## La2Co7 (R-3m)
r²SCAN results
formation energy: 0.1 eV/atom

## C15 HfW2 (Fd-3m), (111) surface
GGA-PBEsol results
work function: 3.2 eV